Calculated properties

Compound	System	Theory	Remark	lg of the substrate-to-substrate uptake rate ratio, Ru(0001) divided by Si3N4, T = 150 °C
clean Ru(0001) vs. a-Si3N4 bearing 4.3 NH2/nm² and 4.3 NH/nm²	initial uptake of bis(ethylcyclopentadienyl)ruthenium after the inhibitor CF3COOH (100 Pa; a layer with a one-molecule gap in each cell wherever it stays), p_precursor = 10 Pa	transition-state theory on r2SCAN+rVV10 (no better than guessing on published processes)	this method missed its lab check on sticking probabilities; first steps on ideal surfaces, not a film's selectivity; one patch of a glass that a learned potential made; the slab has a lower form; this approach missed its lab check on selectivity; uptake on Si3N4 may be too high	15.8